DFT (PBEsol) run on B₄GaInTi₃ (Pmn2₁, No. 31) finished: formation energy = -0.81 eV per atom
r2SCAN meta-GGA run on Fe₇InS₃₂Sc₁₅Sr (R3m, No. 160) finished: formation energy = -1.69 eV per atom
DFT (PBEsol) run on CuIn₅Rh₆ (C2/m, No. 12) finished: formation energy = -0.36 eV per atom
DFT (PBEsol) run on Hf₆N₈Nb (Fm3̄m, No. 225) finished: formation energy = -1.73 eV per atom
PBE0 run on double perovskite La₂MgO₆Sn finished: formation energy = -2.92 eV per atom
r2SCAN meta-GGA run on O₄PbZr (I4₁/a, No. 88) finished: formation energy = -2.31 eV per atom
r2SCAN meta-GGA run on AcAlP2 (Pnma) finished: formation energy = -1.17 eV per atom
r2SCAN+rVV10 run on P₂Rb₄S₆ (P2₁/c, No. 14) finished: formation energy = -1.13 eV per atom